formula  symmetry  theory  remark  mixing enthalpy with respect to Pm3̄m Ag₃In and Pm3̄m Au₃In [meV/atom]
InAuAg₂  P4/mmm  SevenNet-0 (machine-learned potential)  doubtful: the cell and its end members may not have kept one structure  -30.86